Simulation summary

GGA-PBEsol gives HgZn$_{7}$Te$_{8}$ (space group P3m1) a bulk modulus of 49 GPa.
PET-MAD-S 1.6 (machine-learned potential) predicts that In$_{4}$Al$_{2}$N$_{5}$As (space group P3m1) has a bulk modulus of 129 GPa.
GGA-PBEsol gives RuAg$_{4}$ (space group R-3m) a bulk modulus of 149 GPa.
HSE06+D3(BJ) gives Ti$_{3}$SeS$_{5}$ (space group P31m) a bulk modulus of 50 GPa.